Calculated properties

Ir2AgCu3Al2 (R3m), on the lattice of Ni2AgCu3Al2 by optB88-vdW -> D(E) averaged from about 0.2 eV below to about 0.2 eV above E$_F$ 0.411 states/eV per atom